First-principles data

We ran HSE12s on Sr2AgBi in Fm-3m (remark: doubtful: it includes the strain energy of another functional's geometry) and found that its energy relative to the P4/mmm (form 1) phase is -123.7 meV/atom.